formula & symmetry & case & method & E_vac − E_VBM [eV] & experimental value \\
\hline
α-Rb2Te & Pnma & (010) surface, 11.0 Å film & HISS & 3.8 & Rb2Te (phase not stated): ionisation energy = 3.7 eV (photoemission threshold) \\
RaS2 & C2/c & (010) surface, 4.8 Å film & r²SCAN & 5.2 & - \\